Computed values

Within MVS, CdInPSe in R3m, no. 160 (uniaxial strain ε = -1.5% along [0001]) is found to have a calculated minimum direct energy gap of 1.779 eV.
Zr₂Se in P3̄m1, no. 164 was studied in LDA, where its formation energy per atom equals -0.90 eV atom⁻¹.
Ba₆ZrTe₃Se₅ in Fmm2, no. 42 was studied in r2SCAN, where its density ρ equals 4.716 g/cc, its average nearest-neighbor distance equals 3.089 Å, its lattice parameter a equals 13.17 Å, its lattice parameter b equals 13.51 Å, its unit-cell edge length c equals 13.40 Å and its first-shell ⟨d⟩ at the Te site equals 3.012 Å.
Cu₃PTe₄ in P4̄3m, no. 215 was studied in HSE06, where its compression modulus equals 55 GPa.
GaCl₂Br in C2/m, no. 12 (under an applied pressure of 6 GPa) was studied in r²SCAN+D3(BJ) (remark: doubtful), where its average nearest-neighbor distance equals 2.173 Å.
Within PBEsol, Lu₃ZrO in Pm3̄m, no. 221 is found to have a calculated energy band gap of 0.00 eV.
Within rVV10, Sn₃S₃Se₂Te in P3m1, no. 156 is found to have a volume per atom of 26.2 A^3/atom.
Within BEEF-vdW, Cu₂AgZn in Pm, no. 6 is found to have a calculated energy band gap of 0.00 eV.
InB3N3As in R3m was studied in PBEsol, where its lowest ω_opt(Γ) (< 0 if imaginary) equals 65.76 cm-1.
AgZrSe2 in P-3m1 was studied in r²SCAN+D3(BJ), where its mean density of states in a window of roughly ±0.2 eV centred on E_F equals 0.440 states/eV per atom and its mean magnitude of the group velocity on the Fermi surface equals 4.884 10⁵ m/s.
Within MEAM (force field), VPd7 in I4/mmm (+1% uniaxial strain along [110]) is found to have a lowest ω_opt(Γ) (< 0 if imaginary) of 100.9 cm-1.
rhombohedral Bi2Te3 in R-3m (-1.5% uniaxial strain along [11-20]) was studied in SevenNet-l3i5+D3(BJ) (machine-learned potential), where its lowest ω_opt(Γ) (< 0 if imaginary) equals 38.09 cm-1.
Within MACE-MPA-0 (machine-learned potential), RuRh2Pt in P4/mmm is found to have a lowest ω_opt(Γ) (< 0 if imaginary) of 96.01 cm-1.
Within LDA, ordered MgS₀.₅Te₀.₅ in P3m1, no. 156 is found to have a volume per atom of 26.7 A^3/atom.
Within PBEsol, ordered In₀.₂₅Al₀.₇₅P₀.₅As₀.₅ in R3m, no. 160 is found to have a static ε_r of 11.8.
NbZrN in P4/nmm, no. 129 was studied in r2SCAN, where its formation energy per atom equals -0.89 eV atom⁻¹.
Within PET-OMat-S (machine-learned potential), YZnAs in P6̄m2, no. 187 is found to have a lowest ω_opt(Γ) (< 0 if imaginary) of -42.62 cm-1.
Within r²SCAN+SOC, YRhBC in P4/nmm, no. 129 is found to have a formation energy per atom of -0.67 eV atom⁻¹.
Within MACE-MPA-0 (machine-learned potential), LaScSbTe in R3m, no. 160 is found to have a lowest ω_opt(Γ) (< 0 if imaginary) of 101.9 cm-1.
Within PET-OMAD-S (machine-learned potential), Y₂ZnSb in Amm2, no. 38 (remark: without LO-TO splitting) is found to have a highest-frequency Γ mode without LO–TO splitting of 178 cm-1.
CdGa₂GeO₆ in P3̄m1, no. 164 was studied in r²SCAN+D3(BJ), where its calculated energy band gap equals 0.00 eV.
Mg3HgTe4 in P-43m (+3% uniaxial strain along [001]) was studied in PBEsol (remark: without LO-TO splitting), where its highest-frequency Γ mode without LO–TO splitting equals 267 cm-1.
Sc₂Te in I4/mmm, no. 139 ((001) in-plane biaxial strain of -1.5%) was studied in r2SCAN, where its mean density of states in a window of roughly ±0.2 eV centred on E_F equals 0.851 states/eV per atom, its ΔE vs. the undeformed cell equals 4.394 meV atom⁻¹ and its average in-plane normal stress (+ tensile, − compressive) equals -2.193 GPa.
Within MN15-L, RbSe in P-6m2 is found to have a calculated minimum direct energy gap of 1.339 eV.
β-ZnMoO₄ ((100) in-plane biaxial strain of -1.5%) was studied in PET-OMat-S (machine-learned potential), where its lowest ω_opt(Γ) (< 0 if imaginary) equals 98.53 cm-1.
TaMoInC in P-6m2 was studied in r2SCAN, where its density ρ equals 11.06 g/cc, its average nearest-neighbor distance equals 2.352 Å, its lattice parameter a equals 3.154 Å, its unit-cell edge length c equals 14.07 Å and its average nearest-neighbor distance at the 3-coordinate Mo site equals 2.118 Å.
Within PET-MAD-S 1.6 (machine-learned potential), ordered Sn₀.₅Ge₀.₅Te₁.₇₅Se₀.₂₅ in P1, no. 1 is found to have a formation energy per atom of -0.12 eV atom⁻¹.
TiCoGe in P6̄2m, no. 189 was studied in PBEsol+SOC (remark: doubtful: the average over energy may be far from the value at the Fermi level itself, and can even change the other way), where its mean density of states in a window of roughly ±0.2 eV centred on E_F equals 0.823 states/eV per atom.
Within r2SCAN, cubic antiperovskite Sr₃SnO (uniaxial strain ε = +1.6% along [001]) is found to have a lowest ω_opt(Γ) (< 0 if imaginary) of 81.90 cm-1.
Within r2SCAN, Mg4NiRh in P2/m is found to have a calculated energy band gap of 0.00 eV.
Within HSE06, SiGe9 in I-4m2 is found to have a volume per atom of 22.6 A^3/atom.
Within r2SCAN, Na₂LiN₉ in C2/m, no. 12 is found to have a volume per atom of 12.9 A^3/atom.